Computed values

Ga4NPAs2 in I-4, biaxial ε_∥ = +2%, (001) plane by DFT-PBEsol (remark: doubtful: the gap is so narrow that the bands may be inverted) → hole conductivity effective mass (directional harmonic mean) 0.077 m_0
InAlN2 in P3m1, +3% uniaxial strain along [0001], other dimensions held by PBE+D3(BJ) → hole conductivity effective mass (directional harmonic mean) 0.299 m_0, energy relative to the unstrained structure 10.81 meV per atom, uniaxial normal stress (compression negative) 8.967 GPa
AlGa5P3As3 in Pmm2, -1% uniaxial deformation along [001] by DFT-PBEsol → hole conductivity effective mass (directional harmonic mean) 0.173 m_0, energy relative to the unstrained structure 0.624 meV per atom, uniaxial normal stress (compression negative) -0.852 GPa
sodium silver chloride Na4AgCl5 in Immm by DFT-PBE (remark: doubtful) → hole conductivity effective mass (directional harmonic mean) 1.583 m_0
ordered NaTa0.5Nb0.5O3 in Pmm2, at 12 gigapascals by DFT-r2SCAN (remark: doubtful) → hole conductivity effective mass (directional harmonic mean) 1.531 m_0
Cd4SbB3O10 in Cm, biaxial ε_∥ = -1%, (010) plane by DFT-PBE → hole conductivity effective mass (directional harmonic mean) 2.490 m_0, energy relative to the unstrained structure 1.401 meV per atom, mean in-plane stress (negative in compression) -1.570 GPa
LuYH6O6 in P-6 by DFT-PBEsol → hole conductivity effective mass (directional harmonic mean) 0.995 m_0
lanthanum yttrium tantalum oxide LaYTa2O8 in P2, +1.5% shear deformation between [010] and [100] by vdW-DF-cx → hole conductivity effective mass (directional harmonic mean) 2.304 m_0
yttrium scandium indium nitride YScInN3 in Cm, +3% shear deformation between [001] and [010] by DFT-PBEsol → hole conductivity effective mass (directional harmonic mean) 0.455 m_0, energy relative to the unstrained structure 4.159 meV per atom, shear stress 3.483 GPa
Lu2TaNbO8 in Immm, +2.4% uniaxial strain along [001] by DFT-PBEsol → hole conductivity effective mass (directional harmonic mean) 2.591 m_0, energy relative to the unstrained structure 6.051 meV per atom, uniaxial normal stress (compression negative) 6.471 GPa
gallium telluride GaTe, free-standing 2D crystal, biaxial in-plane strain ε = -1% by DFT-PBEsol → hole conductivity effective mass (directional harmonic mean) 0.323 m_0, energy relative to the unstrained structure 1.649 meV per atom, average in-plane stress σ_2D (+ tensile, − compressive) -0.576 N/m
GeSe2 in Fdd2, ε_biax = +2.25% in the (001) plane, all other strains zero by DFT-PBE (remark: doubtful) → hole conductivity effective mass (directional harmonic mean) 2.632 m_0